Relaxed structures from a DFT study of atomic Cl adsorbed on Si-terminated tetragonal WSi2(112) precovered with 14.5 F per nm²

They can include metastable forms and reference structures, such as a clean host or a free molecule. Learned potentials proposed many of the starting structures, and made any amorphous part.

A slab (ClF18Si60W24), relaxed in rev-vdW-DF2 with the first 48 atoms held:
103
Lattice="12.8777 0 0 -3.2607 9.6582 0 0 0 25" pbc="T T F"
Si 3.079 3.092 6
Si 9.518 3.092 6
Si -0.154 6.311 6
Si 6.285 6.311 6
Si 3.051 9.531 6
Si 9.49 9.531 6
Si 5.51 2.3 6.67
Si 11.949 2.3 6.67
Si 2.276 5.519 6.67
Si 8.715 5.519 6.67
Si -0.957 8.739 6.67
Si 5.482 8.739 6.67
W 1.479 1.485 7.322
W 7.918 1.485 7.322
W 4.685 4.705 7.322
W 11.124 4.705 7.322
W 1.451 7.924 7.322
W 7.89 7.924 7.322
Si 3.887 0.671 7.973
Si 10.326 0.671 7.973
Si 0.654 3.89 7.973
Si 7.093 3.89 7.973
Si 3.86 7.109 7.973
Si 10.299 7.109 7.973
Si 3.085 3.098 8.643
Si 9.524 3.098 8.643
Si -0.148 6.317 8.643
Si 6.29 6.317 8.643
Si 3.057 9.537 8.643
Si 9.496 9.537 8.643
W 5.493 2.283 9.294
W 11.932 2.283 9.294
W 2.26 5.503 9.294
W 8.699 5.503 9.294
W -0.973 8.722 9.294
W 5.465 8.722 9.294
Si 1.462 1.468 9.946
Si 7.901 1.468 9.946
Si 4.668 4.688 9.946
Si 11.107 4.688 9.946
Si 1.435 7.907 9.946
Si 7.874 7.907 9.946
Si 3.893 0.676 10.616
Si 10.332 0.676 10.616
Si 0.66 3.896 10.616
Si 7.099 3.896 10.616
Si 3.866 7.115 10.616
Si 10.304 7.115 10.616
W 3.067 3.071 11.217
W 9.505 3.071 11.245
W 3.042 9.521 11.246
W 9.464 9.514 11.246
W -0.165 6.316 11.297
W 6.264 6.298 11.251
Si 8.665 5.45 11.941
Si 5.417 8.709 11.913
Si 5.521 2.242 12.009
Si 2.263 5.498 11.99
Si -1.052 8.745 12.033
Si 11.927 2.214 12.075
Si 7.836 7.888 12.437
Si 7.926 1.502 12.528
Si 11.103 4.633 12.457
Si 1.452 7.94 12.505
Si 1.507 1.516 12.56
Si 4.642 4.659 12.691
W 3.932 0.684 13.199
W 0.699 3.941 13.216
W 7.167 3.923 13.212
W 10.241 7.109 13.22
W 3.899 7.191 13.214
W 10.312 0.642 13.268
Si 3.09 3.051 13.745
Si -0.45 6.022 13.831
Si 5.965 5.978 14.199
Si 9.04 2.572 14.441
Si 2.522 8.946 14.4
Si 8.655 8.641 14.494
Si 5.479 8.77 14.512
Si 8.932 5.373 14.588
F -0.336 3.016 15.028
F 10.138 3.957 14.958
F -0.567 9.549 15.038
Si 11.696 1.562 15.134
Si 5.161 1.786 15.057
F 6.076 3.172 15.083
F 2.876 6.094 15.124
Si -1.434 8.121 15.088
F 0.09 7.182 15.178
F 6.614 0.833 15.265
F 0.233 0.708 15.435
Si 1.888 4.779 15.375
F 2.125 8.498 15.903
F 8.558 2.33 15.959
F 8.251 8.294 16.015
F 5.324 8.857 16.105
F 8.703 5.577 16.163
F 2.838 3.828 16.278
Cl 5.732 5.852 16.272
F 4.603 1.742 16.538
F 0.87 5.227 16.527
F 11.147 1.708 16.618
F -1.795 8.056 16.629

A slab (ClF18Si60W24), relaxed in rev-vdW-DF2 with the first 48 atoms held:
103
Lattice="12.8777 0 0 -3.2607 9.6582 0 0 0 25" pbc="T T F"
Si 3.079 3.092 6
Si 9.518 3.092 6
Si -0.154 6.311 6
Si 6.285 6.311 6
Si 3.051 9.531 6
Si 9.49 9.531 6
Si 5.51 2.3 6.67
Si 11.949 2.3 6.67
Si 2.276 5.519 6.67
Si 8.715 5.519 6.67
Si -0.957 8.739 6.67
Si 5.482 8.739 6.67
W 1.479 1.485 7.322
W 7.918 1.485 7.322
W 4.685 4.705 7.322
W 11.124 4.705 7.322
W 1.451 7.924 7.322
W 7.89 7.924 7.322
Si 3.887 0.671 7.973
Si 10.326 0.671 7.973
Si 0.654 3.89 7.973
Si 7.093 3.89 7.973
Si 3.86 7.109 7.973
Si 10.299 7.109 7.973
Si 3.085 3.098 8.643
Si 9.524 3.098 8.643
Si -0.148 6.317 8.643
Si 6.29 6.317 8.643
Si 3.057 9.537 8.643
Si 9.496 9.537 8.643
W 5.493 2.283 9.294
W 11.932 2.283 9.294
W 2.26 5.503 9.294
W 8.699 5.503 9.294
W -0.973 8.722 9.294
W 5.465 8.722 9.294
Si 1.462 1.468 9.946
Si 7.901 1.468 9.946
Si 4.668 4.688 9.946
Si 11.107 4.688 9.946
Si 1.435 7.907 9.946
Si 7.874 7.907 9.946
Si 3.893 0.676 10.616
Si 10.332 0.676 10.616
Si 0.66 3.896 10.616
Si 7.099 3.896 10.616
Si 3.866 7.115 10.616
Si 10.304 7.115 10.616
W 3.064 3.067 11.201
W -0.19 6.307 11.193
W 6.27 6.289 11.234
W 3.042 9.521 11.245
W 9.516 3.103 11.303
W 9.486 9.511 11.253
Si 5.469 2.287 11.963
Si 11.979 2.251 12.047
Si 2.247 5.517 11.957
Si 8.639 5.513 12.041
Si 5.451 8.643 12.043
Si -0.999 8.766 12.022
Si 11.164 4.765 12.549
Si 7.856 7.901 12.473
Si 7.807 1.439 12.594
Si 1.536 1.513 12.569
Si 4.615 4.625 12.603
Si 1.425 7.878 12.707
W 3.852 7.06 13.139
W 3.991 0.704 13.203
W 10.365 0.708 13.246
W 7.093 3.918 13.248
W 0.707 3.967 13.185
W 10.31 7.212 13.219
Si -0.209 6.331 13.727
Si 9.27 2.912 13.803
Si 3.027 3.036 13.783
Si 3.12 9.415 13.82
Si 8.722 8.89 14.404
Si 5.529 5.763 14.486
Si 8.571 0.142 14.967
F -0.128 2.834 15.046
F 6.2 2.823 15.123
Si 8.078 5.223 15.133
F 9.555 6.004 15.068
F 2.758 6.319 15.127
Si -1.522 8.559 15.111
F 0.035 9.175 15.102
Si 11.334 1.941 15.152
F 10.374 3.501 15.193
Si 1.592 5.146 15.345
F 1.071 0.394 15.377
Si 5.027 1.653 15.363
F 7.181 6.607 15.467
F 5.118 5.208 15.947
F 8.31 1.364 16.016
F 5.416 8.567 16
F 8.608 8.578 15.985
F 0.526 5.948 16.27
F 5.728 0.599 16.366
F 4.048 2.361 16.412
F 2.217 4.191 16.459
F -1.554 7.868 16.541
F 8.161 4.55 16.569
Cl 11.299 1.596 17.15

A slab (ClF18Si60W24), relaxed in rev-vdW-DF2 with the first 48 atoms held:
103
Lattice="12.8777 0 0 -3.2607 9.6582 0 0 0 25" pbc="T T F"
Si 3.079 3.092 6
Si 9.518 3.092 6
Si -0.154 6.311 6
Si 6.285 6.311 6
Si 3.051 9.531 6
Si 9.49 9.531 6
Si 5.51 2.3 6.67
Si 11.949 2.3 6.67
Si 2.276 5.519 6.67
Si 8.715 5.519 6.67
Si -0.957 8.739 6.67
Si 5.482 8.739 6.67
W 1.479 1.485 7.322
W 7.918 1.485 7.322
W 4.685 4.705 7.322
W 11.124 4.705 7.322
W 1.451 7.924 7.322
W 7.89 7.924 7.322
Si 3.887 0.671 7.973
Si 10.326 0.671 7.973
Si 0.654 3.89 7.973
Si 7.093 3.89 7.973
Si 3.86 7.109 7.973
Si 10.299 7.109 7.973
Si 3.085 3.098 8.643
Si 9.524 3.098 8.643
Si -0.148 6.317 8.643
Si 6.29 6.317 8.643
Si 3.057 9.537 8.643
Si 9.496 9.537 8.643
W 5.493 2.283 9.294
W 11.932 2.283 9.294
W 2.26 5.503 9.294
W 8.699 5.503 9.294
W -0.973 8.722 9.294
W 5.465 8.722 9.294
Si 1.462 1.468 9.946
Si 7.901 1.468 9.946
Si 4.668 4.688 9.946
Si 11.107 4.688 9.946
Si 1.435 7.907 9.946
Si 7.874 7.907 9.946
Si 3.893 0.676 10.616
Si 10.332 0.676 10.616
Si 0.66 3.896 10.616
Si 7.099 3.896 10.616
Si 3.866 7.115 10.616
Si 10.304 7.115 10.616
W -0.177 6.291 11.197
W 6.275 6.298 11.235
W 3.029 9.525 11.249
W 9.473 9.507 11.235
W 3.072 3.093 11.289
W 9.516 3.096 11.293
Si 11.931 2.247 12.038
Si 5.473 2.276 12.023
Si 2.258 5.534 11.959
Si -1.018 8.703 12.042
Si 5.445 8.688 12.003
Si 8.681 5.491 12.056
Si 1.437 1.423 12.499
Si 4.704 4.707 12.519
Si 11.155 4.766 12.543
Si 7.847 7.909 12.514
Si 7.836 1.458 12.601
Si 1.396 7.887 12.732
W 3.85 7.113 13.126
W 3.93 0.69 13.232
W 10.331 0.698 13.218
W 0.711 3.945 13.175
W 7.119 3.923 13.235
W 10.301 7.171 13.276
Si -0.177 6.287 13.73
Si 2.84 2.795 13.818
Si 3.108 9.443 13.818
Si 9.325 2.919 13.864
Si 5.994 6.156 13.899
Si 8.732 8.834 14.483
F 10.288 3.776 14.92
Si 8.579 0.189 14.992
F -0.233 3.08 15.027
Si 2.008 5.031 15.019
Si 11.655 1.717 15.058
F 3.507 4.127 15.146
F 2.852 6.466 15.107
F -0.39 9.317 15.146
F 0.177 0.724 15.273
F 5.959 2.798 15.284
F 9.137 6.031 15.287
Si -1.356 7.978 15.439
Si 4.953 1.496 15.466
Si 7.918 4.919 15.491
F 8.295 1.403 16.027
F 8.208 8.44 15.953
F 5.32 8.603 16.012
F -0.296 6.994 16.195
F 5.742 0.462 16.419
F 3.854 1.999 16.525
F 1.493 4.863 16.508
F 11.159 1.788 16.564
Cl 6.444 5.934 16.604
F 8.463 4.005 16.681
F -2.16 8.447 16.734

A slab (ClF18Si60W24), relaxed in rev-vdW-DF2 with the first 48 atoms held:
103
Lattice="12.8777 0 0 -3.2607 9.6582 0 0 0 25" pbc="T T F"
Si 3.079 3.092 6
Si 9.518 3.092 6
Si -0.154 6.311 6
Si 6.285 6.311 6
Si 3.051 9.531 6
Si 9.49 9.531 6
Si 5.51 2.3 6.67
Si 11.949 2.3 6.67
Si 2.276 5.519 6.67
Si 8.715 5.519 6.67
Si -0.957 8.739 6.67
Si 5.482 8.739 6.67
W 1.479 1.485 7.322
W 7.918 1.485 7.322
W 4.685 4.705 7.322
W 11.124 4.705 7.322
W 1.451 7.924 7.322
W 7.89 7.924 7.322
Si 3.887 0.671 7.973
Si 10.326 0.671 7.973
Si 0.654 3.89 7.973
Si 7.093 3.89 7.973
Si 3.86 7.109 7.973
Si 10.299 7.109 7.973
Si 3.085 3.098 8.643
Si 9.524 3.098 8.643
Si -0.148 6.317 8.643
Si 6.29 6.317 8.643
Si 3.057 9.537 8.643
Si 9.496 9.537 8.643
W 5.493 2.283 9.294
W 11.932 2.283 9.294
W 2.26 5.503 9.294
W 8.699 5.503 9.294
W -0.973 8.722 9.294
W 5.465 8.722 9.294
Si 1.462 1.468 9.946
Si 7.901 1.468 9.946
Si 4.668 4.688 9.946
Si 11.107 4.688 9.946
Si 1.435 7.907 9.946
Si 7.874 7.907 9.946
Si 3.893 0.676 10.616
Si 10.332 0.676 10.616
Si 0.66 3.896 10.616
Si 7.099 3.896 10.616
Si 3.866 7.115 10.616
Si 10.304 7.115 10.616
W 3.069 3.074 11.196
W -0.191 6.303 11.21
W 6.268 6.289 11.212
W 3.042 9.535 11.236
W 9.488 9.517 11.23
W 9.509 3.07 11.255
Si 5.5 2.309 11.993
Si 11.974 2.252 12.021
Si 2.263 5.513 11.96
Si 8.639 5.508 12.046
Si 5.447 8.653 12.018
Si -1.016 8.772 12.033
Si 7.873 7.923 12.458
Si 1.527 1.531 12.57
Si 7.899 1.506 12.638
Si 4.661 4.66 12.64
Si 11.122 4.729 12.679
Si 1.405 7.896 12.718
W 3.847 7.073 13.146
W 3.978 0.732 13.2
W 10.349 0.667 13.19
W 0.714 3.967 13.185
W 10.282 7.217 13.237
W 7.134 3.924 13.284
Si -0.225 6.345 13.745
Si 3.041 3.071 13.772
Si 9.541 3.172 13.769
Si 3.071 9.423 13.773
Si 8.671 8.902 14.445
Si 5.726 5.825 14.451
F 6.801 7.026 14.779
Si 8.571 0.133 14.943
Si 11.227 2.006 15.041
F -0.237 2.937 15.004
F 9.465 6.079 15.091
F 2.802 6.344 15.074
Si -1.572 8.584 15.118
F -0.027 9.232 15.09
F 6.181 2.829 15.169
Si 1.619 5.184 15.326
F 0.984 0.408 15.376
Si 5.002 1.665 15.375
Si 8.319 4.9 15.483
F 8.255 1.373 15.937
F 5.119 5.377 15.873
F 5.266 8.589 16.01
F 8.504 8.567 16.009
F 0.586 6.022 16.257
F 5.692 0.584 16.355
F 4.013 2.355 16.424
F 9.229 3.915 16.381
F 2.247 4.239 16.444
F -1.58 7.907 16.553
F 7.555 5.594 16.698
Cl 11.142 1.762 17.048

A slab (F18Si60W24), relaxed in rev-vdW-DF2 with the first 48 atoms held:
102
Lattice="12.8777 0 0 -3.2607 9.6582 0 0 0 25" pbc="T T F"
Si 3.079 3.092 6
Si 9.518 3.092 6
Si -0.154 6.311 6
Si 6.285 6.311 6
Si 3.051 9.531 6
Si 9.49 9.531 6
Si 5.51 2.3 6.67
Si 11.949 2.3 6.67
Si 2.276 5.519 6.67
Si 8.715 5.519 6.67
Si -0.957 8.739 6.67
Si 5.482 8.739 6.67
W 1.479 1.485 7.322
W 7.918 1.485 7.322
W 4.685 4.705 7.322
W 11.124 4.705 7.322
W 1.451 7.924 7.322
W 7.89 7.924 7.322
Si 3.887 0.671 7.973
Si 10.326 0.671 7.973
Si 0.654 3.89 7.973
Si 7.093 3.89 7.973
Si 3.86 7.109 7.973
Si 10.299 7.109 7.973
Si 3.085 3.098 8.643
Si 9.524 3.098 8.643
Si -0.148 6.317 8.643
Si 6.29 6.317 8.643
Si 3.057 9.537 8.643
Si 9.496 9.537 8.643
W 5.493 2.283 9.294
W 11.932 2.283 9.294
W 2.26 5.503 9.294
W 8.699 5.503 9.294
W -0.973 8.722 9.294
W 5.465 8.722 9.294
Si 1.462 1.468 9.946
Si 7.901 1.468 9.946
Si 4.668 4.688 9.946
Si 11.107 4.688 9.946
Si 1.435 7.907 9.946
Si 7.874 7.907 9.946
Si 3.893 0.676 10.616
Si 10.332 0.676 10.616
Si 0.66 3.896 10.616
Si 7.099 3.896 10.616
Si 3.866 7.115 10.616
Si 10.304 7.115 10.616
W 3.066 3.067 11.205
W 9.511 3.072 11.241
W 3.039 9.526 11.243
W 9.468 9.516 11.237
W -0.168 6.318 11.297
W 6.271 6.305 11.261
Si 8.693 5.436 11.937
Si 5.396 8.745 11.933
Si 5.525 2.255 12.018
Si 2.278 5.491 11.995
Si -1.056 8.745 12.048
Si 11.927 2.212 12.09
Si 7.842 7.901 12.425
Si 7.944 1.503 12.542
Si 11.105 4.642 12.467
Si 1.451 7.937 12.507
Si 1.508 1.518 12.558
Si 4.655 4.676 12.763
W 3.94 0.694 13.203
W 0.706 3.95 13.218
W 7.168 3.911 13.192
W 10.233 7.1 13.236
W 3.868 7.17 13.17
W 10.316 0.642 13.283
Si 3.096 3.051 13.727
Si -0.447 6.034 13.839
Si 6.264 6.259 13.831
Si 2.553 8.937 14.39
Si 9.038 2.554 14.473
Si 8.891 5.364 14.607
Si 8.556 8.548 14.552
Si 5.614 8.579 14.554
F -0.35 3.056 15.022
F 10.099 3.99 15.017
F -0.535 9.557 15.034
Si 11.756 1.554 15.122
Si 5.205 1.793 15.058
F 6.056 3.225 15.117
Si -1.437 8.15 15.085
F 6.659 0.844 15.238
F 2.993 6.066 15.153
F 0.094 7.188 15.169
F 0.318 0.775 15.396
Si 1.939 4.79 15.368
F 2.153 8.507 15.898
F 8.561 2.319 15.993
F 8.298 8.313 16.122
F 5.386 8.564 16.146
F 8.494 5.549 16.154
F 2.86 3.79 16.254
F 4.643 1.712 16.537
F 0.947 5.267 16.528
F 11.194 1.679 16.606
F -1.775 8.086 16.631
